DFT results

orthorhombic NaAgS (Cmme, no. 67) by DFT (PBEsol) → mean atomic volume 24 Å³/atom